BeZn4Te5 [I-4] / r2SCAN meta-GGA / heat of formation: -0.54 eV per atom
CrMo3B4 [Cm] / r2SCAN meta-GGA / heat of formation: -0.45 eV per atom
ZnHg5Te6 [P31m] / r2SCAN meta-GGA / heat of formation: -0.25 eV per atom
La4PSbAs2 [Cmmm] / HSE06 hybrid DFT (remark: doubtful: it includes the strain energy of another functional's geometry) / heat of formation: -1.73 eV per atom
In5P3S3 [Pmm2] / DFT-LDA (remark: doubtful: it includes the strain energy of another functional's geometry) / heat of formation: -0.38 eV per atom
LaTaN2O [Pbcm] / SevenNet-l3i5 (machine-learned potential) / heat of formation: -2.00 eV per atom
Ag4In4TeSe7 [P1] / MACE-MPA-0 (machine-learned potential) / heat of formation: -0.39 eV per atom
LiMgCl2Br [P2_1/m] / rVV10 / heat of formation: -1.96 eV per atom
Ca2Cu4SiGe [P-3m1] / r2SCAN-L (remark: doubtful: it includes the strain energy of another functional's geometry) / heat of formation: -0.29 eV per atom
SbNbSe4 [C2/m] / DFT-LDA (remark: doubtful: it includes the strain energy of another functional's geometry) / heat of formation: -0.46 eV per atom
Sc2PdAu [P4/mmm] / HSE06 hybrid DFT (remark: doubtful: it includes the strain energy of another functional's geometry) / heat of formation: -0.95 eV per atom
NbWSnS6 [Cm] / rVV10 / heat of formation: -0.68 eV per atom
CoNiB2 [Pmc21] / r2SCAN meta-GGA / heat of formation: -0.26 eV per atom
TiPd3Zn2 [P4/mmm] / PET-OMat-S (machine-learned potential) / heat of formation: -0.56 eV per atom
Hf4Ta3MoGe4 [Pm] / r2SCAN meta-GGA / heat of formation: -0.65 eV per atom
Al2Te5 [Cmc2_1] / TM (remark: doubtful: it includes the strain energy of another functional's geometry) / heat of formation: -0.30 eV per atom
VTe2H [R3m], sheet, 1 layer / PET-OMat-S+D3(BJ) (machine-learned potential) / heat of formation: -0.20 eV per atom
Sc6CuAuAl4 [I4/mmm] / r2SCAN meta-GGA / heat of formation: -0.52 eV per atom
Y2Pd6B [R-3m] / mBEEF (remark: doubtful: it includes the strain energy of another functional's geometry) / heat of formation: -0.91 eV per atom
ZrPdGe [Pnma] / optB88-vdW (remark: doubtful: it includes the strain energy of another functional's geometry) / heat of formation: -0.88 eV per atom
TaNb7N8 [P-6m2] / r2SCAN meta-GGA / heat of formation: -1.31 eV per atom
BaSr3Sb2O [I4mm] / r2SCAN meta-GGA / heat of formation: -1.85 eV per atom
vanadium(IV) telluride (VTe2) [R3m] / vdW-DF2 (remark: doubtful: it includes the strain energy of another functional's geometry) / heat of formation: -0.15 eV per atom
RaWF6 [R-3m] / r2SCAN+SOC (remark: doubtful: it relaxed to a cell whose proportions differ from the given one's by over 8%) / heat of formation: -3.12 eV per atom
CaCu3Si2Ge2O12 [C2/m] / GAM / heat of formation: -1.38 eV per atom
1T-PtSe2 [P-3m1] / r2SCAN meta-GGA (remark: doubtful: it includes the strain energy of another functional's geometry) / heat of formation: -0.43 eV per atom
HfZrIrW3 [R3m] / optB88-vdW / heat of formation: -0.32 eV per atom
Hf2RuZn [P4/mmm] / PET-MAD-S 1.6 (machine-learned potential) / heat of formation: -0.48 eV per atom
Ca3WO6 [R-3] / DFT (PBEsol) / heat of formation: -2.93 eV per atom [measured: Ca3WO6 (P21/c): formation enthalpy = -2930.5 kJ/mol (298 K)]
Ti4RuFe3 [P4/mmm] / SevenNet-0 (machine-learned potential) / heat of formation: -0.53 eV per atom
Ta2Mo2WCrN6 [Cm] / DFT (PBEsol) / heat of formation: -0.77 eV per atom
Cs2KMoBr3Cl3 [Fmm2] / DFT (PBEsol) / heat of formation: -1.53 eV per atom